DFT-r2SCAN run on Er2Ti2O7 pyrochlore finished: electronic dielectric permittivity ε_el (r2SCAN meta-GGA) = 5.39
DFT-r2SCAN run on Ba3SiO5 (I4/mcm) finished: electronic dielectric permittivity ε_el (r2SCAN meta-GGA) = 3.55